DFT results

## TlLiNaBr3 (P21/m)
r2SCAN+rVV10 results
density-of-states mass of conduction electrons: 0.75 mₑ
CB effective density of states at room temperature: 1.6e+19 cm^-3
ΔE to next CB: 0.39 eV
m_h: 1.7 mₑ
effective hole mass for density of states calculations: 2.9 mₑ
N_V (300 K): 1.3e+20 cm^-3

## Ga2Y6S (P21/c)
r2SCAN results
S 3p electron count per atom (filled states): 4.6
occupied S 3p band centre relative to E_F: -5.10 eV

## Cd2Tl3SbO6 (C2/m), Sb-121 Mossbauer data
r2SCAN results
antimony isomer shift referenced to InSb: 7.14 mm/s
Sb quadrupole coupling constant: -2.01 mm/s
principal EFG component V_zz at the Sb site: 4.57 ×10²¹ V/m²
asymmetry parameter η of the Sb EFG tensor: 0.54

## LaInAl (Immm)
r2SCAN results
resistivity–mean free path product along the worst axis: 31.6 ×10⁻¹⁶ Ω m²

## W3Nb (Fm-3m)
r2SCAN results
ratio of absorption cross-section to particle volume for a small sphere suspended in water at wavelengths of 400 to 700 nm: 12 μm²/μm³
ratio of absorption cross-section to particle volume for a small sphere suspended in water at wavelengths of 700 to 1350 nm: 4.2 μm²/μm³

## In2Nb3ZrC2 (P3m1)
r2SCAN results
Zr 4d electron count per atom (filled states): 3.0
occupied Zr 4d band centre relative to E_F: -2.80 eV
Nb 4d electron count per atom (filled states): 4.1
occupied Nb 4d band centre relative to E_F: -3.04 eV
In 5s electron count per atom (filled states): 1.1
occupied In 5s band centre relative to E_F: -5.83 eV

## Pt5MoV4 (P4/mmm)
r2SCAN results
shear modulus μ: 137 GPa
modulus of elasticity: 338 GPa
lateral contraction ratio ν: 0.23
crystallographic density D_x: 14.7 g/cm3
bulk modulus under hydrostatic loading: 212 GPa
elastic anisotropy (universal index): 1.0

## Ga5Co2Y4 (P2/m)
r2SCAN results
magnetic moment per atom: 0.00 μB per atom

## RuFeS2 (P-4m2)
r2SCAN+rVV10 results
average Bader volume per Fe atom: 11.0 Å^3
average Bader volume per Ru atom: 16.5 Å^3
average Bader volume per S atom: 21.2 Å^3

## Rh4MoZr5 (P4/mmm)
r2SCAN results
real part of the dielectric function at 633 nm: -3.1
dielectric loss factor ε″ at 633 nm wavelength: 18

## Ga3Co5 (Cmmm)
r2SCAN results
g(E_F): 0.27 per eV per atom

## Bi2ZnTi8 (C2/m)
r2SCAN results
C11: 130 GPa
C12: 88.7 GPa
C13: 59.8 GPa
C22: 127 GPa
C23: 82.2 GPa
C33: 163 GPa

## Pt2BaB (Ima2)
r2SCAN results
B quadrupolar coupling constant C_Q (absolute value): 1.23 MHz
maximum boron nuclear quadrupole resonance (NQR) frequency: 0.617 MHz

## Cs2Ag2USe4 (C2/m)
r2SCAN+rVV10 results
density-of-states mass of conduction electrons: 7.3 mₑ
CB effective density of states at room temperature: 4.9e+20 cm^-3
energy separation to the next conduction band of the same spin: 0.13 eV
m_h: 2.2 mₑ
effective hole mass for density of states calculations: 4.0 mₑ
N_V (300 K): 2e+20 cm^-3

## Bi2Pb2Se5 (P-3m1)
r2SCAN+rVV10 results
shear modulus μ: 23.3 GPa
modulus of elasticity: 58.4 GPa
lateral contraction ratio ν: 0.25
crystallographic density D_x: 7.82 g/cm3
bulk modulus under hydrostatic loading: 37.9 GPa
elastic anisotropy (universal index): 1.5

## Ti5CN4 (R-3m)
r2SCAN results
imaginary dielectric function ε_2 (interband only) at 0.5 eV: 51
imaginary dielectric function ε_2 (interband only) at 0.75 eV: 15
imaginary dielectric function ε_2 (interband only) at 1 eV: 6.8
imaginary dielectric function ε_2 (interband only) at 1.25 eV: 4.2
imaginary dielectric function ε_2 (interband only) at 1.5 eV: 2.5
imaginary dielectric function ε_2 (interband only) at 2 eV: 2.9